With MACE-MPA-0 (machine-learned potential), we obtain for TiW intermetallic (#65) ((010) biaxial strain, ε∥ = +1.6%, ε⊥ = 0) a strain energy of 9.749 meV atom⁻¹ and an average in-plane stress (tensile positive) of 5.823 GPa.